DFT results

compound  symmetry  case  functional  V/N [Å3/atom]
TaNbO5  I4mm  -  PBEsol  19.1
TiNb2CN2  P3m1  -  SevenNet-l3i5 (machine-learned potential)  10.7
ordered Sc0.875In0.125N  P2/m  at 12 GPa  PBE  11.1
ordered Zr0.5Ti0.5SSe  P3m1  -1% biaxial strain in the (0001) plane  PBE+D3(BJ)  20.8